Calculated properties

Cl atom loss from gas-phase NbO₂Cl⁻ to give NbO₂⁻ | ωB97M-V//ωB97X-D3(BJ) (remark: not checked against measurements; spin-contaminated) | dissociation energy D_0: 5.47 eV
Cl loss from TaH₂Cl⁺ to give TaH₂⁺ in the gas phase | ωB97M-V//ωB97X-D3(BJ) (remark: not checked against measurements) | dissociation energy D_0: 4.86 eV
RuO + F⁺ dissociation channel of isolated RuOF⁺ | ωB97M-V//ωB97X-D3(BJ) (remark: not checked against measurements) | dissociation energy D_0: 13.10 eV
gas-phase dissociation RhCp(CO)(PF3)⁺ → Rh(CO)(PF3) + Cp⁺ | ωB97M-V//ωB97X-D3(BJ) (remark: not checked against measurements) | dissociation energy D_0: 4.76 eV
gas-phase dissociation CHCl=CHCl⁺ → CHClCCl⁺ + H, parent molecule: (Z)-1,2-dichloroethylene | ωB97M-V//ωB97X-D3(BJ) (remark: not checked against measurements; the ion is twisted about the double bond) | dissociation energy D_0: 3.84 eV
gas-phase dissociation PtMe2⁺ → PtMe⁺ + CH3 | ωB97M-V//ωB97X-D3(BJ) (remark: not checked against measurements; spin-contaminated; lacks the spin-orbit correction) | dissociation energy D_0: 3.04 eV
gas-phase dissociation SnCl(OMe)⁺ → Sn(OMe) + Cl⁺ | ωB97M-V//ωB97X-D3(BJ) (remark: not checked against measurements) | dissociation energy D_0: 7.88 eV
the gas-phase dissociation Co(OH)⁻ → Co + OH⁻ | ωB97M-V//ωB97X-D3(BJ) (remark: not checked against measurements) | dissociation energy D_0: 3.14 eV
dissociation of rearranged WH₂Cl₄⁺ into WHCl₄⁺ and H in the gas phase | ωB97M-V//ωB97X-D3(BJ) (remark: not checked against measurements) | dissociation energy D_0: 2.60 eV
gas-phase dissociation InCl3(py)⁺ → InCl3⁺ + pyridine, py: pyridine | ωB97M-V//ωB97X-D3(BJ) (remark: not checked against measurements) | dissociation energy D_0: 2.72 eV
the gas-phase dissociation Mo(NtBu)2Me2⁺ → Mo(NtBu)2Me + CH3⁺ | ωB97M-V//ωB97X-D3(BJ) (remark: not checked against measurements) | dissociation energy D_0: 4.96 eV
InOF⁻(g) → InO(g) + F⁻(g) | ωB97M-V//ωB97X-D3(BJ) (remark: not checked against measurements) | dissociation energy D_0: 2.60 eV
the gas-phase dissociation W(CO)2(NH3)⁻ → W(CO)(NH3)⁻ + CO | ωB97M-V//ωB97X-D3(BJ) (remark: not checked against measurements; spin-contaminated) | dissociation energy D_0: 2.10 eV
gas-phase dissociation EtSH⁻ (in loosely held pieces) → C2H5 + SH⁻, parent molecule: ethanethiol | ωB97M-V//ωB97X-D3(BJ) (remark: not checked against measurements; the ion is at best metastable) | dissociation energy D_0: 0.18 eV
the gas-phase dissociation ClCN⁻ → CN⁻ + Cl, parent molecule: cyanogen chloride | ωB97M-V//ωB97X-D3(BJ) (remark: not checked against measurements) | dissociation energy D_0: 1.40 eV
the gas-phase dissociation AlH2(OtBu)⁺ → AlH2⁺ + OtBu | ωB97M-V//ωB97X-D3(BJ) (remark: not checked against measurements) | dissociation energy D_0: 2.74 eV
the gas-phase dissociation TaCl3(OMe)⁺ → TaCl3 + OCH3⁺ (rearranged) | ωB97M-V//ωB97X-D3(BJ) (remark: not checked against measurements; a ground state's spin is unsure; spin-contaminated) | dissociation energy D_0: 5.07 eV
MoFCl⁻(g) → MoCl(g) + F⁻(g) | ωB97M-V//ωB97X-D3(BJ) (remark: not checked against measurements) | dissociation energy D_0: 3.61 eV
gas-phase dissociation CH2C≡CH⁺ → CH2C⁺ + CH, parent molecule: propargyl radical | ωB97M-V//ωB97X-D3(BJ) (remark: not checked against measurements) | dissociation energy D_0: 9.23 eV
CH₂ + I⁺ dissociation channel of isolated CH₂I⁺ | ωB97M-V//ωB97X-D3(BJ) (remark: not checked against measurements) | dissociation energy D_0: 4.70 eV
C₂H₃F + F⁺ dissociation channel of isolated CH₂FCHF⁺, parent molecule: 1,2-difluoroethyl radical | ωB97M-V//ωB97X-D3(BJ) (remark: not checked against measurements) | dissociation energy D_0: 11.00 eV
gas-phase dissociation GaH2(NEt2)⁺ → GaH2 + NEt2⁺ (rearranged) | ωB97M-V//ωB97X-D3(BJ) (remark: not checked against measurements) | dissociation energy D_0: 0.75 eV
the gas-phase dissociation MoO2S⁺ → MoOS⁺ + O | ωB97M-V//ωB97X-D3(BJ) (remark: not checked against measurements) | dissociation energy D_0: 4.44 eV
the gas-phase dissociation Ru(EtCp)(dmpd)⁻ (rearranged) → Ru(dmpd)⁻ + EtCp, dmpd: 2,4-dimethylpentadienyl | ωB97M-V//ωB97X-D3(BJ) (remark: not checked against measurements; the ion is at best metastable) | dissociation energy D_0: 4.39 eV
gas-phase dissociation TeCl(OMe)⁺ → Te(OMe) + Cl⁺ | ωB97M-V//ωB97X-D3(BJ) (remark: not checked against measurements) | dissociation energy D_0: 7.36 eV
Cl atom loss from gas-phase BCl₂(NH₂)⁻ to give BCl(NH₂)⁻ | ωB97M-V//ωB97X-D3(BJ) (remark: not checked against measurements; the ion is at best metastable; a dipole-bound anion wouldn't show in this basis) | dissociation energy D_0: 3.78 eV
gas-phase dissociation Ni(EtCp)2⁺ → Ni(EtCp) + EtCp⁺ | ωB97M-V//ωB97X-D3(BJ) (remark: not checked against measurements; a ground state's spin is unsure) | dissociation energy D_0: 5.14 eV
CF₂I + Br⁺ dissociation channel of isolated CF₂BrI⁺ | ωB97M-V//ωB97X-D3(BJ) (remark: not checked against measurements) | dissociation energy D_0: 4.45 eV
the gas-phase dissociation Ru(CO)3(NCMe)⁺ → Ru(CO)3 + MeCN⁺, NCMe: acetonitrile | ωB97M-V//ωB97X-D3(BJ) (remark: not checked against measurements; far from the other functionals) | dissociation energy D_0: 7.00 eV
Co(CO)₂(NO)(NH₃)⁺ → CO⁺ + Co(CO)(NO)(NH₃) (gas phase) | ωB97M-V//ωB97X-D3(BJ) (remark: not checked against measurements; spin-contaminated) | dissociation energy D_0: 8.61 eV
gas-phase dissociation CHF=CF⁻ → C2HF⁻ + F, parent molecule: 1,2-difluorovinyl radical | ωB97M-V//ωB97X-D3(BJ) (remark: not checked against measurements) | dissociation energy D_0: 4.72 eV
unimolecular decomposition SiCl₃(NH₂)⁻ → NH₂ + SiCl₃⁻ in vacuum | ωB97M-V//ωB97X-D3(BJ) (remark: not checked against measurements) | dissociation energy D_0: 2.02 eV